{"compound": "MnZn2O3", "space_group": "Cc", "method": "HSE06", "theoretical largest energy gap near the Fermi level [eV]": 1.822, "theoretical gap between the highest occupied and lowest unoccupied levels [eV]": 1.822, "largest atomic spin magnetic moment [μ_B]": 4.202}
{"compound": "KLiZnO2", "space_group": "C2/m", "system": "boron replacing zinc, 1 out of 6", "method": "LDA", "theoretical largest energy gap near the Fermi level [eV]": 2.129, "theoretical gap between the highest occupied and lowest unoccupied levels [eV]": 0.000}
{"compound": "Y3In3Ga2N8", "space_group": "Pm", "method": "TASK", "theoretical largest energy gap near the Fermi level [eV]": 1.675, "theoretical gap between the highest occupied and lowest unoccupied levels [eV]": 1.675}
{"compound": "In4AlPAs4", "space_group": "I-4m2", "system": "silicon replacing arsenic (next to 2 Al and 2 In), 1 out of 12", "method": "HSE06", "theoretical largest energy gap near the Fermi level [eV]": 0.762, "theoretical gap between the highest occupied and lowest unoccupied levels [eV]": 0.000}
{"compound": "Sr2BN2F", "space_group": "Pnma", "method": "LDA", "theoretical largest energy gap near the Fermi level [eV]": 2.413, "theoretical gap between the highest occupied and lowest unoccupied levels [eV]": 2.413}
{"compound": "Pb4Sn4Se3Te5", "space_group": "Cm", "method": "r2SCAN+rVV10", "theoretical largest energy gap near the Fermi level [eV]": 0.440, "theoretical gap between the highest occupied and lowest unoccupied levels [eV]": 0.440}
{"compound": "YSc4AlN6", "space_group": "Pm", "system": "neutral nitrogen monovacancy (next to 1 Al and 5 Sc), supercell size: 24 atoms", "method": "vdW-DF-cx", "theoretical largest energy gap near the Fermi level [eV]": 0.499, "theoretical gap between the highest occupied and lowest unoccupied levels [eV]": 0.000}
{"compound": "In3GaSe2S2", "space_group": "Cm", "system": "phosphorus replacing selenium (next to 1 Ga and 2 In), 1 out of 6", "method": "HSE06+D3(BJ)", "theoretical largest energy gap near the Fermi level [eV]": 1.141, "theoretical gap between the highest occupied and lowest unoccupied levels [eV]": 0.000}